LAK on r²SCAN geometries predicts that hexagonal ZnO (P63mc) with Re substituting for 2.78% of the Zn atoms (1.2×10²¹ cm⁻³) (periodic array of neutral dopants, at the undoped r2SCAN lattice, site symmetry 1, no spin-orbit coupling) (remark: not checked against measurements; another form is close in energy, and other methods may prefer it) has a calculated centroid of the lowest majority-spin Re-d-derived gap state relative to E_VBM of 0.19 eV, a calculated bottom of the lowest majority-spin Re d level in the gap (above the valence band edge) of 0.17 eV, a calculated top of the lowest majority-spin rhenium d state in the gap, referenced to the valence band top of 0.20 eV, an occupation of the lowest Re d gap level in the majority-spin channel of 100 % and a share on Re of the lowest majority-spin Re d level in the gap of 59 %.